Simulation summary

A neutral Mg-on-Ge antisite in Mg2ScGe in P4/mmm (32-atom cell) was studied in PBEsol, where its density of states within about 0.4 eV of the Fermi level equals 0.408 states/eV per atom.

A neutral vacancy on the iron sublattice in FePd2Ni5 in I4/mmm (32-atom cell) was studied in HISS (remark: doubtful: the cells may be in different spin or electronic states, so their differences needn't come from the stated change), where its density of states within about 0.4 eV of the Fermi level equals 0.268 states/eV per atom, its spin polarisation near the Fermi level equals -11.84 %, its net spin moment of the cell equals 30.55 μB and its largest spin moment on one atom equals 3.379 μB.

A neutral Al-on-La antisite in LaRuPd2Al4 in R-3m (32-atom cell) was studied in rMS-RPBEl, where its density of states within about 0.4 eV of the Fermi level equals 0.427 states/eV per atom.

Fe3Co4NiB4 in Cmm2 was studied in TM, where its density of states within about 0.4 eV of the Fermi level equals 0.720 states/eV per atom, its spin polarisation near the Fermi level equals -39.33 % and its largest spin moment on one atom equals 2.223 μB.